{"compound": "Ti-doped Ge (Fd-3m, 6.8×10²⁰ cm⁻³, 1.56 at.% substitutional Ti)", "system": "periodic array of neutral dopants, at the undoped r2SCAN lattice, no spin-orbit coupling, conduction band edge taken at L", "method": "r2SCAN", "remark": "not checked against measurements", "mean energy of the Ti d level in the conduction band (above the valence band edge) [eV]": 0.940, "bottom of the Ti d level in the conduction band (above the valence band edge) [eV]": 0.58, "top of the Ti d level in the conduction band (above the valence band edge) [eV]": 2.01, "filling of the Ti d level in the conduction band [%]": 0.0, "share on Ti of the Ti d level in the conduction band [%]": 60}